formula	symmetry	system	lab value	functional	remark	result
rhombohedral In3Ga4P7	#160	neutral P on the Ga site (P_{Ga}) (site 1 of 4), 42-atom simulation cell	-	r2SCAN+D3(BJ)	-	computed widest band gap in the vicinity of the Fermi level 0.264 eV; computed highest occupied to lowest unoccupied eigenvalue gap 0.264 eV
cinnabar (HgS)	#154	Ir replacing Hg (Ir_{Hg}), substituted fraction x = 1/12	undoped HgS (P3121): band gap 2.1 eV (red form)	rVV10	-	computed widest band gap in the vicinity of the Fermi level 0.212 eV; computed highest occupied to lowest unoccupied eigenvalue gap 0.212 eV
monoclinic Ga2Te3	#8	-	Ga2Te3 (F-43m): band gap 1.3 eV	HSE06 hybrid DFT	-	computed widest band gap in the vicinity of the Fermi level 0.936 eV; computed highest occupied to lowest unoccupied eigenvalue gap 0.936 eV
trigonal HgZn2SSe2	#156	neutral S on the Se site (S_{Se}) (next to 3 Hg and 1 Zn), 24-atom simulation cell	-	HSE06 hybrid DFT	-	computed widest band gap in the vicinity of the Fermi level 1.108 eV; computed highest occupied to lowest unoccupied eigenvalue gap 1.108 eV
tetragonal In3Al2As5	#119	neutral In vacancy (V_{In}) (site 1 of 2), 30-atom simulation cell	-	rev-vdW-DF2	-	computed widest band gap in the vicinity of the Fermi level 0.399 eV; computed highest occupied to lowest unoccupied eigenvalue gap 0.000 eV
tetragonal Ba3NiN2O	#123	P replacing O (P_{O}), substituted fraction x = 1/4	-	r2SCAN50	-	computed widest band gap in the vicinity of the Fermi level 2.336 eV; computed highest occupied to lowest unoccupied eigenvalue gap 0.000 eV; total spin magnetic moment of the cell 7 μB; largest local magnetic moment (spin contribution) 1.476 μB
monoclinic AgFeZr2F11	#12	Ta replacing Zr (Ta_{Zr}), substituted fraction x = 1/4	-	HSE06 hybrid DFT	doubtful	computed widest band gap in the vicinity of the Fermi level 2.248 eV; computed highest occupied to lowest unoccupied eigenvalue gap 2.248 eV; total spin magnetic moment of the cell 7 μB; largest local magnetic moment (spin contribution) 3.753 μB
rhombohedral AgAsO3	#148	Li replacing Ag (Li_{Ag}), substituted fraction x = 1/8	-	r2SCAN+rVV10	-	computed widest band gap in the vicinity of the Fermi level 1.209 eV; computed highest occupied to lowest unoccupied eigenvalue gap 1.209 eV
rhombohedral CuNO3	#167	-	-	HSEsol	-	computed widest band gap in the vicinity of the Fermi level 1.448 eV; computed highest occupied to lowest unoccupied eigenvalue gap 1.448 eV
zincblende AlAs	#216	Pb replacing Al (Pb_{Al}), substituted fraction x = 1/27	undoped AlAs (F-43m): band gap 2.17 eV (298 K)	HSE06 hybrid DFT	doubtful: the k-mesh, or the interpolation on it, may be too coarse	computed widest band gap in the vicinity of the Fermi level 0.888 eV; total spin magnetic moment of the cell 1 μB; largest local magnetic moment (spin contribution) 0.120 μB
monoclinic BaLaAlS4	#11	Gd replacing La (Gd_{La}), substituted fraction x = 1/4	-	HISS	-	computed widest band gap in the vicinity of the Fermi level 3.051 eV; computed highest occupied to lowest unoccupied eigenvalue gap 3.051 eV; total spin magnetic moment of the cell 7 μB; largest local magnetic moment (spin contribution) 7.021 μB
tetragonal Li2TlI3	#115	-	-	DFT-LDA	-	computed widest band gap in the vicinity of the Fermi level 2.674 eV; computed highest occupied to lowest unoccupied eigenvalue gap 2.674 eV